DFT-r2SCAN run on La3Zn4Sn2 (C2/m) finished: mean Zn-site bond distance (CN = 3) = 2.652 Å